First-principles data

1. Sn2CSi (P3m1), at 4.5 GPa: PW91 density of states within about 0.2 eV of the Fermi energy 0.176 states/eV per atom, average vF 3.749 10⁵ m/s
2. Co6PtPd (P4/mmm, tetragonal): MS2 density of states within about 0.2 eV of the Fermi energy 0.803 states/eV per atom, spin polarisation near the Fermi level -61.65 %, max. atomic spin moment ms 1.931 μ_B